At the DFT (r2SCAN) level, a defect pair of a substitutional Al impurity at the Ga site and a substitutional Al impurity at the Ga site in Ga1 N1 (charge 0, atom: N with 2 Al at 1.90 to 1.91 Å and 2 Ga at 1.96 Å, 1.9 Å from the defect) shows a ground-state q_Bader(N) of -2.00 e and a Δq_Bader(N) relative to the pristine bulk of -0.39 e.
At the r²SCAN on r²SCAN+rVV10 geometries level, an N atom (in a molecule with no bond to the surface; bonded to H and 2 C; accepting an H bond from O, donating an H bond to O) of intact adsorbed HNMe2 on Si(100)(2×1) with 0.5 ML OH and 0.5 ML H paired on each dimer, with OH confined to one side of the row (coverage = 0.85/nm2) (remark: the surface is metastable, as it has a lower form) shows a Bader atomic charge q(N) in the electronic ground state of -1.23 e, a q_Bader(N) with the core hole (hole charge included) of -1.21 e and an adsorbate Bader electron gain in the core-hole state (overstates charge transfer) of 0.14.
At the r²SCAN on r²SCAN+rVV10 geometries level, an N atom (in C8H20N2OTa; bonded to 2 C and Ta) of the adsorbed product of the step O-Ta(NtBu)(NEt2)2* + H2O → O-Ta(NtBu)(NEt2)(OH)* + HNEt2 (earlier: Ta(NtBu)(NEt2)3 binds at O-H and loses NEt2 as HNEt2) on hydroxyl-covered monoclinic HfO2(-111) with OH densities of 2.3 nm⁻² (terminal) and 2.3 nm⁻² (bridging) (coverage = 0.76/nm2) (remark: the product may have lower forms) shows a Bader atomic charge q(N) in the electronic ground state of -1.28 e, a q_Bader(N) with the core hole (hole charge included) of -1.20 e and an adsorbate Bader electron gain in the core-hole state (overstates charge transfer) of 0.24.
At the r²SCAN on r²SCAN+rVV10 geometries level, an N atom (bonded to 2 C and Ti; one of 2 alike) of intact adsorbed Ti(NMe2)4 on bare Al(111) (coverage 0.91 per nm²) (remark: partly dissociated, with a bond stretched by over 18%) shows a Bader atomic charge q(N) in the electronic ground state of -1.22 e.
At the r²SCAN on r²SCAN+rVV10 geometries level, an N atom (in C12H29N3Ta; bonded to C and Ta, and to Ti of the surface) of the adsorbed product of the step Ta(NtBu)(NEt2)3 → Ta(NtBu)(NEt2)2* + NEt2* on pristine TiN (100) facet (coverage = 0.86/nm2) (remark: the product may have lower forms) shows a Bader atomic charge q(N) in the electronic ground state of -1.33 e.
According to r²SCAN on r²SCAN+rVV10 geometries, a surface N atom (bonded to 2 Si, and to Si of the adsorbate; 0.1 Å below the adsorbate-free surface's top heavy atom) beside reacted SiH(NMe2)3 (split into C6H18N3Si (on N and Si) and H (on N)) on pristine (0001) facet of β-phase Si3N4 (coverage = 0.67/nm2) (remark: the surface is metastable, as it has a lower form; other products may be lower) has a Bader atomic charge q(N) in the electronic ground state of -2.27 e and a q_Bader(N) with the core hole (hole charge included) of -1.71 e.
At the DFT (r2SCAN) level, Hf on Al's site next to Y on Al's site in wurtzite AlN (space group P63mc) (charge +1) shows a net atomic charge from Bader analysis for one N atom 1.3 Å from the center of the defect of -2.05 e, a net atomic charge from Bader analysis for one N atom 2.0 Å from the center of the defect of -2.20 e, a mean QTAIM charge q(N) of 2 atoms 2.7 Å from the centre of the defect of -2.27 e, a net atomic charge from Bader analysis for one Al atom 2.8 Å from the center of the defect of 2.40 e, a mean QTAIM charge q(N) of 2 atoms 3.1 Å from the centre of the defect of -2.18 e and a net atomic charge from Bader analysis for one N atom 3.3 Å from the center of the defect of -2.40 e.